Calculated properties

GGA-PBEsol run on Ta3VSe8, free-standing 2D crystal (remark: doubtful) finished: magnetization M = 0.04 μ_B/atom
GGA-PBE run on rhombohedral Sn2Si3C2Ge3 (R3m) finished: formation energy = 0.41 eV atom⁻¹